Computed values

We ran DFT-r2SCAN on Ti2Rh9Zn (P4/mmm) and found that its width of the hyperbolic frequency range is 0.00 eV and its avg. Im ε$_{inter}$ for λ from 800 to 2500 nm is 65.
When monoclinic potassium lithium holmium chloride (K$_{2}$LiHoCl$_{6}$) (P2$_{1}$/c, monoclinic) is calculated with r2SCAN+rVV10, the m$_{e}$* is 6.50 m₀.